BEEF-vdW on rev-vdW-DF2 geometries run on uncoated rutile-phase GeO₂(110), ordered monolayer of the amine C4H11N (R-NH2 → RNH2*, R = butyl), 4.2 molecules per nm², 3 per cell (remark: not checked against measurements; sensitive to the slab's thickness; not every molecule is bonded to the surface) finished: grafting energy per molecule from the vapour onto the ungrafted surface (favourable when negative) = -1.33 eV
r2SCAN ΔSCF on r2SCAN+rVV10 geometries run on clean (101̄0) surface of wurtzite ZnO, surface Zn atom (bonded to 3 O, and to N of the adsorbate; 0.3 Å above the adsorbate-free surface's top heavy atom) beside the adsorbed product of the step SiH3* → SiH2* + H* (earlier: SiH3(NiPr2) dissociates at its bond to NiPr2), coverage 0.75 per nm² (remark: its lab check passed, but had no case like this; its calibration, in a metal, may not carry over; the product may have lower forms) finished: Zn 2p3/2 core ionization energy (relative to the vacuum level of the surface with no adsorbate, calibrated using one experimental peak) = 1026.92 eV
HSE06 on r2SCAN+rVV10 geometries run on Ca-doped layered hexagonal ZnO (25% of cation sites, layers held flat), clamped to the wurtzite phase's (0001) plane at -3% biaxial strain, one quasi-random Zn36Ca12O48 cell (remark: not checked against measurements) finished: relative energy (wurtzite film = 0) = 286.7 meV per formula unit
PBEsol on r2SCAN geometries run on iridium monosilicide [Pnma], Au diffusion via vacancies, on Ir's site, paired with a vacancy of Ir, axes b < a < c (remark: not checked against measurements; an upper bound; activation energies built on it missed their lab check) finished: migration barrier E_m (∥ [010]) = 3.22 eV, upper bound on the migration barrier within the (001) plane = 3.43 eV, upper bound on the migration barrier for three-dimensional diffusion = 3.44 eV, peak energy of the highest impurity–vacancy exchange step, measured from the most strongly bound impurity–vacancy pair = 2.77 eV
harmonic transition-state theory on rev-vdW-DF2 run on reaction Zr(N(CH3)2)3(Cp)* → Zr(N(CH3)2)3* + (Cp)* on Al-terminated D023-ZrAl3(110) (remark: this method missed its lab check on barriers; only an estimate, as no saddle converged) finished: 200 °C forward rate constant, log10(k/s⁻¹) = 1.8, 300 °C forward rate constant, log10(k/s⁻¹) = 4.0, 400 °C forward rate constant, log10(k/s⁻¹) = 5.5, log10 of the reverse rate constant in s⁻¹ at 300 °C, per site at unit coverages = -3.9, base-10 logarithm of the reactive sticking coefficient at 300 °C = -3.8
rev-vdW-DF2//r2SCAN+rVV10 run on F-covered bixbyite In₂O₃(111) with 3.4 F atoms per nm², ligand transfer F* + Al(CH3)3 → CH3* + AlF(CH3)2, which hands CH3 to a top In atom (originally bonded to 3 O and 3 F; already with 2 CH3 in place of as many F; already 2.7 Å from its original site), 1.78 nm² cell (remark: r2SCAN+rVV10 missed its lab check on barriers; a higher saddle may lie on the way) finished: energy of the transition state relative to the isolated reactants = -0.91 eV
r2SCAN ΔSCF on r2SCAN+rVV10 geometries run on bare amorphous Al2O3, Cl atom (bonded to Al, and to Al of the surface; Cl-Al 2.28 Å, Cl-surface Al 2.29 Å) of intact adsorbed AlCl3, coverage 0.90 per nm² (remark: not checked against measurements; one small patch, and a learned potential made the glass; partly dissociated, with a bond stretched by over 18%; a bond of the surface opens) finished: Cl 2p3/2 XPS chemical shift referenced to the Cl atom bonded to Al in the free AlCl₃ molecule = -0.46 eV, Cl 2p3/2 binding-energy shift excluding final-state relaxation, relative to Cl bound to Al in gaseous AlCl₃ = 0.58 eV, final-state contribution to the Cl 2p3/2 core-level shift relative to Cl bonded to Al in gas-phase AlCl₃ = -1.04 eV
DFT-r2SCAN run on molybdenum [Im3̄m], Cu_Mo–P_Mo defect pair, 108-site supercell (remark: not checked against measurements; may not be converged with the k-mesh; only an order of magnitude, with no vibrational entropy) finished: equilibrium log₁₀[c_pair/(c_1 c_2)] in dilute solution at 100 °C (c_1 and c_2 for unpaired atoms, all concentrations per host atom) = 2.7, equilibrium log₁₀[c_pair/(c_1 c_2)] in dilute solution at 400 °C (c_1 and c_2 for unpaired atoms, all concentrations per host atom) = 1.9
DFT-r2SCAN run on a-In–Ga–Zn–O with cation ratio In:Ga:Zn = 4:2:3, O atom (bonded to 3 In and 1 Zn; 3.56 Å from the defect) at an O vacancy with one H 2.7 Å away (charge -1; as H on metal; the missing O was bonded to 1 In, 1 Ga and 1 Zn; the metals nearest to the vacant site are Zn at 1.8 Å, In at 1.8 Å, In at 2.8 Å, In at 2.9 Å and Ga at 3.1 Å) (remark: such values missed their lab check; a learned potential made the glass; metals trap two of the electrons, and in HSE06 such forms are almost never as stable as charge +1) finished: ¹⁷O quadrupole coupling constant (C_Q) = -2.94 MHz, electric field gradient asymmetry parameter = 0.38
DFT-r2SCAN run on W substituting for Al at the coincidence interface of Al3Sc(111) with N-terminated WC-type TaN(0001), one solute atom per 0.87 nm², matched at 1:4 surface cells, rotated by 0°, TaN strained by -1.6% and -1.6% (remark: not checked against measurements; an idealized interface, with no sites tried inside the TaN; a lower, rearranged form isn't counted) finished: solute segregation energy to the energetically preferred site from a substitutional site in bulk Al₃Sc (negative if bound) = -0.22 eV
DFT-HSE06 run on H interstitial near the o-HfO₂(100)/a-Al₂O₃ interface, 3.5 Å into the amorphous Al2O3 from interface 1, bonded to 1 O at charge +1, bonded to 2 Al at charge -1 (remark: one site in one model; its depth differs with its charge; this method missed its lab check; includes rebonding) finished: configuration-coordinate difference ΔQ between the +1 and -1 charge states = 10.4 amu^½ Å
DFT-r2SCAN run on a-In–Ga–Zn–O with cation ratio In:Ga:Zn = 3:1:1, O atom (bonded to 1 In and 2 Ga; 3.79 Å from the defect) at interstitial H (charge +1; as a hydroxyl; nearest metals Zn at 2.3 Å, Zn at 2.5 Å, In at 2.6 Å, In at 2.8 Å and In at 2.8 Å) (remark: not checked against measurements; a learned potential made the glass; includes a lasting rearrangement of the glass; without the cell's charged background, about 0.2 eV higher per unit of positive charge; with the core hole its sign may differ) finished: initial-state chemical shift of the O 1s binding energy from its mean in the defect-free film = 0.22 eV, O 1s BE shift (initial state only, same atom, defective minus pristine) = 0.37 eV
ωB97M-V/SMD//B3LYP-D4 run on the aqueous cleavage of the Si-H bond of Si-H at a corner of a ten-atom cage cut from silicon and capped with H, as on a (111) face (a cluster model of silicon) by water (helped by H3PO4), 3 further explicit waters, etchant at 1 mol/L, associative path (remark: this method missed its lab check; in ωB97M-V/SMD it lies below a neighboring minimum, so is no barrier from that side) finished: Gibbs free energy of the first transition state (Si-O bond formation and H transfer) relative to the separated reactants at 25 °C = 147.8 kJ mol⁻¹
r2SCAN+rVV10//rev-vdW-DF2 run on WO2 adsorbed on Si-terminated tetragonal WSi2(112) precovered with 12.1 O per nm², 1.24 nm² cell (remark: the same calculation in rev-vdW-DF2 missed its lab check on clean surfaces; the surface itself rearranges; the layer rearranges into a higher form than its reference, and a lower one may exist; an adsorbed state may be short-lived; may include a further rebuilding of the surface; the clean surface was searched harder than the layer) finished: adsorption energy penalty vs. the clean surface (positive = weaker binding) = 0.73 eV
HSE06 on r2SCAN geometries run on amorphous InGaZnO₄ (a-InGaZnO₄), O atom (bonded to 1 Ga and 3 Zn; to 1 Ga and 2 Zn without the defect; 2.62 Å from the defect) at an O vacancy with one H 4.1 Å away (charge -1; as H on metal; the missing O was bonded to 2 Ga and 1 Zn; the metals nearest to the vacant site are In at 2.0 Å, In at 2.1 Å, In at 2.4 Å, Ga at 2.8 Å and Ga at 3.5 Å) (remark: such values missed their lab check; a learned potential made the glass; it may ionize in a larger cell; metals trap two of the electrons, and in HSE06 such forms are almost never as stable as charge +1; the sign means little, as η is near 1) finished: ¹⁷O quadrupole coupling constant (C_Q) = -2.52 MHz
RPBE//rev-vdW-DF2 run on elementary step CCCHCHO* + * → CHCHCC* + O* on Rh(100) finished: reaction barrier measured from the adsorbed reactant = 1.30 eV
TASK on r2SCAN geometries run on 3C-SiC (F-43m) with Cd on 3.12% of the C sites (1.5×10²¹ cm⁻³), periodic array of neutral dopants, at the undoped r2SCAN lattice, no spin-orbit coupling (remark: not checked against measurements; its carriers are neither clearly free nor bound) finished: supercell magnetic moment per dopant atom = 2.25 μB, site-projected magnetic moment of Cd = 0.49 μB, spin moment on the atoms adjacent to Cd = 0.51 μB
RPBE on r2SCAN geometries run on Cu [Fm-3m], K migration by the vacancy mechanism, on Cu's site, paired with a vacancy of Cu (remark: the same calculation in r2SCAN missed its lab check on differences between solutes) finished: activation energy of diffusion with equilibrium vacancies = 1.00 eV, extrinsic diffusion activation energy (fixed vacancy concentration) = 0.04 eV
harmonic transition-state theory on rev-vdW-DF2 run on the reaction Al(CH3)3* → Al(CH3)2* + CH3* on Al-terminated RuAl(100) precovered with 22.3 Ru per nm², 1.07 nm² cell (remark: this method missed its lab check on clean surfaces' barriers; the program warned about an electronic state; an adsorbed state may be short-lived; the surface itself rearranges; the layer rearranges into a lower form than its reference; the layer has a lower arrangement that the search missed; the layer is metastable; no saddle was found on the path) finished: log10 of the reverse rate constant in s⁻¹ at 300 °C, per site at unit coverages = 7.7
r2SCAN ΔSCF on HSE06 geometries run on SiO2 on Si0.75Ge0.25(001) strained to Si, Ge atom (bonded to 3 Si at 2.40 to 2.55 Å; 2.0 Å from the defect's centre; 7.3 Å into the Si0.75Ge0.25 from the interface) at a Ge vacancy (charge 0; 6.3 Å into the Si0.75Ge0.25 from the interface) in a stack (remark: atoms' shifts narrowly missed their lab check; one small model of the interface; the alloy is an ordered stand-in; not converged with the cell's size) finished: E_B(Ge 2p, with defect) − E_B(Ge 2p, same atom without defect) = -0.31 eV
DFT-PBEsol run on zinc-blende-type AlN alloyed with In and La at cation fractions of 16.7% and 16.7%, respectively, stress-free, one quasi-random Al32In8La8N48 cell (remark: not checked against measurements; sensitive to the k-mesh or electronic state) finished: energy above the wurtzite phase = 30.3 meV per formula unit
RPBE on rescaled r2SCAN geometries run on an extra O atom in amorphous Ti47N33O20, in one cell, at the most stable site, with nearby atoms Ti 1.94, Ti 1.99, Ti 2.12 Å away, without zero-point energy (remark: not checked against measurements; the glass itself settled at a site, which makes this unsure; a cell of the glass isn't fully settled; a most stable site has a host atom moved to another place, and a lower one may have been missed; a learned potential made the glass) finished: solution energy per atom at the energetically most favourable site, relative to spin-triplet O₂(g) = -3.84 eV
HSE06 ΔSCF on r2SCAN+rVV10 geometries run on bare monoclinic HfO2(-111), C atom (bonded to O and Co, and to O of the surface) of intact adsorbed CoCp(CO)2, coverage 0.76 per nm² (remark: not checked against measurements; less sure, as electrons probably drifted into a level that the hole pulls down) finished: core-level C 1s binding-energy shift (relative to C bonded to O and Co in gaseous CoCp(CO)2) = -0.80 eV
DFT-r2SCAN run on lateral Mo diffusion within the coincidence-lattice interface of Ir(111) on Ti-terminated TiN(111), matched at 16:13 surface cells, rotated by 13.9°, TiN strained by 0.8% and 0.8% (remark: this method missed its lab check; an idealized interface; metastable, as the host can rebuild around the defect) finished: activation enthalpy of diffusion in the [1̄01] direction, including any defect formation enthalpy = 4.13 eV, activation enthalpy of diffusion in the [12̄1] direction, including any defect formation enthalpy = 4.13 eV, minimum activation energy over directions, referenced to bulk diffusion = -0.50 eV, segregation-corrected activation energy difference, Q_gb + E_seg − Q_bulk (easiest direction) = -0.27 eV